Computed values

Ruddlesden-Popper-type Ca3Ti2O7, (001) film at 0% biaxial strain, space group Cmc21, the ideal Ruddlesden-Popper cell's axes a ≤ b
functional: r²SCAN+rVV10
remark: not checked against measurements; the cell is polar, so this may be a frozen ferroelectric's response
point-charge polarization with formal ionic charges: 10.5 μC/cm²

Al-doped CaTiO3 perovskite with 1 Al on Ti sites and 1 interstitial hydrogen per 8 f.u., lowest arrangement found, stress-free, space group P1, pseudocubic axes a ≤ b ≤ c
functional: DFT-LDA
remark: not checked against measurements; the cell is polar, so this may be a frozen ferroelectric's response; includes local shifts around the defects
point-charge polarization with formal ionic charges: 4.9 μC/cm²